Computed values

compound, space group, system, functional, remark, result
polar orthorhombic (Pca21) ZrO2 with Ca on 6.25% of the cation sites and compensating vacancies on 3.12% of the O sites, -, "lattice-matched to the polar phase's (111) plane under 0% biaxial strain, own minimum-energy orientation, cation disorder from a single Zr30Ca2O62 SQS", r2SCAN+rVV10, the best-oriented polar phase is strongly distorted, cell volume divided by the number of cation sites 34.21 Å3; mean biaxial stress (tension positive) 0.9 GPa
"MFM capacitor at V = 0 (film: Pca21 ZrO2 (001), both electrodes: W (110))", -, "8 cation planes thick, bcc W strained to fit the film, abrupt single-domain model, polarization counted from cubic fluorite, with 1/2 O added for each outermost cation at its top interface, polarized toward the top interface", PBEsol with a finer k-mesh on r2SCAN+rVV10 geometries, the same calculation in HSE06 missed its lab check, electron SBH at the interface on the tail side of the polarization vector 1.27 eV; n-type Schottky barrier with polarisation pointing towards the interface 1.05 eV; hole Schottky barrier height with polarization pointing away from the interface 2.58 eV; p-type Schottky barrier with polarisation pointing towards the interface 2.80 eV
zinc-blende Si0.5Ge0.5, -, "vanadium interstitial defect, an ordered alloy, charge +1, spin 2, about Td symmetry, nucleus: Ge with 4 Si at 2.40 Å, 6.21 Å from the atom with the most spin, mean of 24 alike", HSE06 hybrid DFT, the ground state is unsure; a mean over unlike nuclei or directions; the isotropic part lacks core polarization, ⁷³Ge Fermi contact hyperfine interaction -0.45 MHz; anisotropic ⁷³Ge hyperfine coupling constant b (A∥ = a + 2b) -0.04 MHz
bare AlN(10-10), -, "recoil ejection of Al from the surface, kick 25° from the outward normal at a random open azimuth to the Al atom, which has 3 Al-N bonds to the surface and lies 0.21 Å below the highest atom, 0.93 nm² cell at 0 K, one trajectory after a recoil of 15.51 eV", r2SCAN molecular dynamics, -, pull-back force on Al at 55.62 fs 1.61 eV/Å; pull-back force on Al at 67.84 fs 1.20 eV/Å; pull-back force on Al at 83.01 fs 0.59 eV/Å
zircon-type HfSiO4, -, "carbon–vacancy defect pair (CO–VO), lowest-energy state along the hop path", DD-r2SCAN, a rival form or path lies close; not checked against measurements, "defect relaxation volume in charge state -2 at EF = E_VBM 5.1 Å3; trace of the relaxation volume tensor for q = -2, EF at the CBM -2.7 Å3"
Ni substituting for Cu at the coincidence interface of Al-terminated θ-CuAl2(001) with O-terminated α-quartz SiO2(0001), -, "one impurity atom per 1.08 nm², near-coincidence match of 3:5 surface cells, in-plane rotation 15°, misfit accommodated by straining SiO2 3.5% and -0.4%", DFT (PBEsol), "not checked against measurements; an idealized interface, with no sites tried inside the SiO2; the partner has distorted", min E_seg vs. substitutional solute in bulk CuAl2 (E_seg < 0: segregation favored) -0.26 eV
monoclinic ZrO2, -, "nitrogen–nitrogen defect pair (NO–NO), ground-state structure at each charge state q", HSE06 hybrid DFT, not checked against measurements, "transition level (3+/4+) above Ev 1.55 eV; pressure derivative of the (+4/+3) level position above the valence-band maximum -27 meV/GPa; pressure coefficient of the (+4/+3) transition level relative to the conduction band, as depth below the CBM 23 meV/GPa"
"aqueous conversion of [GeCl(OH)(H2O)2] (seesaw, singlet) to [GeCl(OH)] (bent, singlet)", -, balanced with H2O(l), r2SCAN-D4/SMD//B3LYP-D4 with no outer waters, not checked against measurements, standard Gibbs free energy change at 25 °C 5.7 kJ/mol
"initially bare Si(111), with adatoms and rest atoms (2×2), after adsorbing 11.7 Br per nm²", -, "reaction 1/2 Br2(g) → Br(surface), 1.53 nm² cell", rev-vdW-DF2//r2SCAN+rVV10, "r2SCAN+rVV10 missed its lab check on metals; a rebuilt layer, which a real surface needn't reach; this coverage is unstable against its neighbours, or a lower structure was missed", "mean ΔE_rxn from zero up to this coverage -1.64 eV; avg. reaction energy, initial coverage 10.4 nm⁻², final coverage as stated 0.18 eV"
α-Al2O3, R-3c, "Ni on Al's site, charge -1, spin 1, about C3 symmetry, nucleus: Ni with 6 O at 1.98 to 2.07 Å, part of the defect and with the most spin", PBEsol on HSE06 geometries, "transition-metal guests' couplings missed their lab check; the orbital term is left out, and may be large", b(⁶¹Ni) (A∥ = a_iso + 2b) 2.25 MHz
the reaction CH3CH2OH* → CH3CHOH* + H* on Rh(111) precovered with 1.9 (EtCp) per nm², -, 1.57 nm² cell, harmonic transition-state theory on RPBE//rev-vdW-DF2, any barrier to entering the layer is left out, "common logarithm of the reaction probability per surface collision from the gas phase at 300 °C, layer blocking not included -9.8"
Cl on N's site beside a vacancy of N in free-standing monolayer h-BN, -, -, rev-vdW-DF2, not checked against measurements, formation energy when neutral (from Cl2 gas and N2 gas) 10.15 eV
α-cristobalite SiO2(101) with a single-silanol density of 4.9 nm⁻², -, "reaction O-AlMe2* + tBuOH → O-AlMe(OtBu)* + CH4 (co-reactant's ligand exchange; following O-H* + AlMe3 → O-AlMe2* + CH4; the grafted Al is bonded to one O and one OH of the surface), A_cell = 1.63 nm²", HSE06-D3(BJ)//r2SCAN+rVV10 with a ωB97M-V cluster correction, r2SCAN+rVV10 missed its lab check on barriers, "energy barrier relative to the adsorbed reactants 1.00 eV; TS energy relative to isolated reactants -0.11 eV; reverse activation barrier Ea,r with respect to the adsorbed products 1.36 eV"
amorphous In-Ga-Zn oxide (In:Ga:Zn = 2:3:1), -, "Ga atom (neighbours O at 1.81, 1.83, 1.83 and 1.84 Å; nearest metal In at 2.94 Å; 3.94 Å from the defect) at an O vacancy (charge +2; the missing O was bonded to 1 In and 2 Ga; nearest metals Ga at 2.2 Å, In at 2.2 Å, Ga at 2.8 Å, Zn at 3.0 Å and In at 3.1 Å)", LAK ΔSCF on r2SCAN geometries, "not checked against measurements; a learned potential made the glass; without the cell's charged background, about 0.2 eV higher per unit of positive charge", ΔEB(Ga 2p) with respect to the pristine-film Ga average -0.24 eV
gaseous Hf(NH2)(NMe2)3, -, name: amidotris(dimethylamido)hafnium, G0W0@ωB97X-D3(BJ)//ωB97X-D3(BJ), not checked against measurements, "binding energy of occupied level 19, counted from the highest, with levels of like energy grouped 39.2 eV"
orthorhombic ZrSi2, Cmcm, "Ar bound to the Si vacancy, most stable of the nonequivalent Si vacancy sites, Ar with 12 Si and 4 Zr neighbors", r2SCAN meta-GGA, -, energy quantum of the softest of the three localised argon vibrations with the host held fixed 10 meV; second-lowest of the three local vibrational mode energies of Ar (host atoms fixed) 23 meV; highest Ar vibrational frequency ħω in the rigid-lattice approximation 26 meV